First-principles data

compound, space group, system, theory, result, measured
ScNbRu2, Fm-3m, (110) face, DFT (r2SCAN), surface energy γ 2.5 J/m², -
MgCdTe2, Pmn21, -, r2SCAN+rVV10, K0 40 GPa, -
scheelite-type calcium wolframate, -, -, an estimate of Ce³⁺'s light (r2SCAN+U ΔSCF and a learned potential's force constants), estimated ΔE_Stokes(Ce³⁺) 0.46 eV; estimated bandwidth of each component of the Ce³⁺ emission doublet at 300 K 300 meV, -
Tb2Ir2Si, C2/c, -, DFT (r2SCAN), ρ_calc 12.29 g cm⁻³; ΔE vs. competing phases 27 meV/atom; Fermi-level density of states 0.65 per eV per atom, -
LaNiP, P63/mmc, (10-14) face, the study of adsorption in HSE06+D4 (starting from r2SCAN's structures), HSE06-D4 adsorption energy of COOH -2.59 eV; E_ads(COOH) − E_ads(HCOO) (HSE06+D4) 0.64 eV; HSE06-D4 adsorption energy of HCOO -3.23 eV, -
CaSnTeO6, P312, -, hybrid DFT (HSE06), total magnetic moment per atom 0.0 μB per atom, -
NaZr4Te2Se6, C2/m, (001) face, DFT (r2SCAN), ΔE_H* (r2SCAN) 0.46 eV; ΔE_N* (r2SCAN) -0.17 eV; difference in adsorption energies (H minus N) at the r²SCAN level 0.625 eV, -
grossite (monocalcium dialuminate), -, -, hybrid DFT (HSE06), calculated bandgap 5.8 eV, -
La9InTe14, P1, -, r2SCAN+rVV10, ρ_calc 5.96 g cm⁻³; ΔE vs. competing phases 85 meV/atom; cohesive energy Ec 4.86 eV/atom, -
FeO, C2/c, -, r2SCAN+U+rVV10, E_form -1.5 eV/atom, FeO (Fm-3m): formation enthalpy = -272 kJ/mol
Li4Ni3MnFe2W2O16, Cm, (010) face, r2SCAN+U, Ead of NH3 on a metal(loid) cation -1.24 eV, -
MoSi2-type Zr2Pd, -, -, DFT (r2SCAN), ρ_calc 7.99 g cm⁻³; ΔE vs. competing phases -35 meV/atom; cohesive energy Ec 5.65 eV/atom; Fermi-level density of states 0.61 per eV per atom, "Zr2Pd (amorphous): density = 7.97 g/cm³ (melt-spun metallic glass, nominal composition)"
NiMnF6, R-3, -, hybrid DFT (HSE06), average volume per atom 12 Å³ per atom, -
ScInN2, Pmma, -, DFT (r2SCAN), E_form -1.0 eV/atom, -
Ba3As4, Fdd2, -, r2SCAN+rVV10, average volume per atom 33 Å³ per atom, -
Ga2VO4, Imma, "neutral O vacancy, O-rich", r2SCAN+U, ΔEf 4.7 eV, -
caesium hexafluorobismuthate, R-3, -, DFT (r2SCAN), E_form -2.4 eV/atom, -
Al35As36P, P-3m1, -, DFT (r2SCAN), E_form -0.3 eV/atom, -
WTe3O12, P-1, -, DFT (r2SCAN), ρ_calc 6.68 g cm⁻³; ΔE vs. competing phases 12 meV/atom; cohesive energy Ec 4.32 eV/atom, -
Rb2AuSb, Cmcm, -, r2SCAN+rVV10, total magnetic moment per atom 0.0 μB per atom, -
Bi6MoO12, R-3, start: HSE06, G0W0@HSE06 with spin-orbit coupling, calculated bandgap 2.9 eV, -
PtAsS, P213, -, DFT (r2SCAN), average volume per atom 18 Å³ per atom, -
cubic scandium sesquioxide, Ia-3, F replacing O, the study of a defect in HSE06 (with r2SCAN's lattice and size correction), depth of the defect donor level from the conduction band edge (HSE06 hybrid functional) 0.34 eV; defect acceptor ionization energy EA − EV calculated with HSE06 5.58 eV; HSE06 depth of the defect's deepest level from the nearer band edge 0.34 eV, -
Li2CaTiO4, I-42m, -, hybrid DFT (HSE06), calculated minimum direct band gap 6.24 eV, -